Computed values

ZrNbMoCu [F4̄3m] by MACE-MPA-0 (machine-learned potential) -> lowest optical-branch frequency at the BZ center (negative for an imaginary mode) 133.6 cm^-1
Au₂AgNiIn₂ [C2], +1% biaxial strain in the (010) plane by PBEsol -> calculated energy gap 0.0 eV
Sc₃RuAg₂ [P4/mmm], +2% uniaxial strain along [001], other dimensions held by rev-vdW-DF2 -> mean density of states in a window of roughly ±0.2 eV centred on EF 0.742 states/eV per atom, strain-induced change in total energy 2.727 meV per atom, tension-positive uniaxial stress 2.335 GPa
Hf₃Zr₃Rh₄Cu₂ [I4/mmm] by PET-MAD-S 1.6 (machine-learned potential) -> polycrystalline transverse sound velocity 1.564 km s⁻¹, θD from elastic constants 203.7 K